PBEsol run on trigonal MgYAg (P31m, #157), copper incorporated on the silver sublattice (9-fold site), 1 in every 9 substituted finished: density of states within about 0.4 eV of the Fermi level = 0.851 states/eV per atom
LDA run on orthorhombic NiGe (Pnma, #62), (010)-oriented surface, 7.0 Å slab finished: density of states within about 0.4 eV of the Fermi level = 0.550 states/eV per atom
WC run on rhombohedral Zr4WC5 (R-3m, #166), neutral zirconium vacancy (site 2 of 2), supercell size: 30 atoms finished: density of states within about 0.4 eV of the Fermi level = 0.391 states/eV per atom
PBE+rVV10L run on cubic BaPtP (P2_13, #198) finished: density of states within about 0.4 eV of the Fermi level = 0.391 states/eV per atom
PBEsol run on orthorhombic CoNi3Si8 (Pmmm, #47), neutral cobalt on the nickel site (site 2 of 2), supercell size: 24 atoms finished: density of states within about 0.4 eV of the Fermi level = 0.177 states/eV per atom
r2SCAN+rVV10 run on rhombohedral Li2ZrRh4Bi (R-3m, #166), neutral lithium on the zirconium site, supercell size: 32 atoms finished: density of states within about 0.4 eV of the Fermi level = 0.379 states/eV per atom
PBEsol run on bcc W, hafnium at a substitutional site, 1 in every 32 substituted finished: density of states within about 0.4 eV of the Fermi level = 0.439 states/eV per atom
PBE run on monoclinic In4AlN2Sb3 (Cm, #8), germanium incorporated on the antimony sublattice (next to 4 In), 1 in every 9 substituted finished: density of states within about 0.4 eV of the Fermi level = 0.261 states/eV per atom
PBE run on C3Si7 (Imm2) finished: density of states within about 0.4 eV of the Fermi level = 0.184 states/eV per atom, highest zone-centre vibration of the computed cell = 804.3 cm⁻¹
LDA run on Hf3CN2 (P2/m), S substituting for N (site 2 of 3), 1 in 8 finished: density of states within about 0.4 eV of the Fermi level = 0.267 states/eV per atom
r2SCAN+D3(BJ) run on NbWSe4 (P-6m2), neutral Nb-on-W antisite, 24-atom cell finished: density of states within about 0.4 eV of the Fermi level = 0.537 states/eV per atom
WC run on tetragonal LaPd2Sb2 (P4/nmm, #129), lead incorporated on the antimony sublattice (4-fold site), with 12.5% lead finished: density of states within about 0.4 eV of the Fermi level = 0.458 states/eV per atom